Simulation summary

ScHfPd4Ga2 in P-6m2, Zr substituting for Hf, 1 in 4 / r²SCAN+SOC (remark: doubtful: it includes the strain energy of another functional's geometry) / substitution energy: -0.08 eV
orthorhombic TaMo$_2$VS$_8$ in Pmm2, substitutional Nb on the Mo site (site 2 of 2), 1 of 4 replaced / DFT-LDA (remark: doubtful: it includes the strain energy of another functional's geometry) / substitution energy: -0.33 eV
rhombohedral CoLa in R$\bar{3}$m, substitutional Au on the Co site, 1 of 14 replaced / SevenNet-l3i5 (machine-learned potential) / substitution energy: -0.30 eV
triclinic ZnCd$_3$S$_3$Te in P1, substitutional Ag on the Cd site (site 2 of 6), 1 of 12 replaced / HSE (remark: doubtful) / substitution energy: 1.58 eV
6R-TaS2 in R3m, Pt substituting for Ta (site 1 of 2), 1 in 8 / DFT-LDA (remark: doubtful: it includes the strain energy of another functional's geometry) / substitution energy: 3.01 eV
hexagonal Y$_3$Ge$_5$ in P$\bar{6}$2c, substitutional Lu on the Y site, 1 of 12 replaced / r²SCAN / substitution energy: 0.39 eV
ε-FeSi-type NiSi, substitutional Be on the Si site, 1 of 16 replaced / mBEEF (remark: doubtful: it includes the strain energy of another functional's geometry) / substitution energy: -1.31 eV
alpha-As, Sn on a lattice site, 1 of 54 replaced / r²SCAN+rVV10 (remark: doubtful: it includes the strain energy of another functional's geometry) / substitution energy: -0.20 eV
tetragonal YB$_4$ in P4/mbm, substitutional Sr on the Y site, 1 of 8 replaced / GGA-PBEsol / substitution energy: 1.52 eV
Ru, Hf on a lattice site, 1 of 36 replaced / HSE / substitution energy: -0.59 eV
hexagonal Hf$_5$Ge$_3$ in P6$_3$/mcm, substitutional In on the Ge site, 1 of 12 replaced / SevenNet-l3i5 (machine-learned potential) / substitution energy: 1.70 eV
tetragonal Au$_2$RhY in P4/mmm, substitutional Lu on the Y site, 1 of 8 replaced / r²SCAN+SOC / substitution energy: -0.15 eV
AlScO$_3$ perovskite, substitutional Mn on the Sc site, 1 of 8 replaced / r²SCAN+rVV10 (remark: doubtful: the cell isn't fully relaxed) / substitution energy: 5.28 eV
monoclinic SnCs$_2$Sb$_2$ in C2/c, substitutional Bi on the Sb site, 1 of 12 replaced / r²SCAN / substitution energy: 0.22 eV
monoclinic Ni$_5$Pt$_3$ in C2/m, substitutional Au on the Ni site (next to 9 Ni and 3 Pt), 1 of 15 replaced / r²SCAN / substitution energy: 0.30 eV
tetragonal AuPtCa$_2$N in P4/mmm, substitutional S on the N site, 1 of 8 replaced / optB86b-vdW (remark: doubtful: it includes the strain energy of another functional's geometry) / substitution energy: 0.05 eV